Formula  Space group  Case  Method  Remark  Result
MnNi<sub>2</sub>Si  Fm-3m, No. 225  -  PBEsol  without LO-TO splitting  highest zone-center phonon frequency 290 cm⁻¹
Ga<sub>3</sub>Al<sub>3</sub>N<sub>5</sub>As  Cm, No. 8  -1% biaxial strain parallel to (010)  PET-OMat-S (machine-learned potential)  -  energy relative to the unstrained cell 2.361 meV/atom; mean in-plane stress, positive in tension -2.899 GPa